{"formula": "dinickel boride (111)", "sg": "Fm-3m, cubic", "xc": "DFT-r2SCAN", "remark": "on (111), C next to Ni, H to B and Ni", "r2SCAN dissociative adsorption energy of CH₄ (adjacent fragments) [eV]": 1.09}
{"formula": "CrAlSm₂O₆", "sg": "P2₁/c, monoclinic", "xc": "r2SCAN+U", "mass per unit volume [g/cm^3]": 7.24, "signed distance to the hull of all other phases (positive above) [meV/atom]": 5}